LaF₃(0001) surface, ligand transfer F* + AlCl(CH3)2 → Cl* + AlF(CH3)2, which hands Cl to a top La atom (originally bonded to 9 F; already with 2 Cl in place of as many F), in-plane supercell area: 1.33 nm2; r2SCAN+rVV10 (remark: the saddle may be that of another motion); q_Bader(F, reacting atom) at the TS: -0.88 e; q_Bader(Al, reacting atom) at the TS: 2.42 e; q_Bader(Cl, reacting atom) at the TS: -0.75 e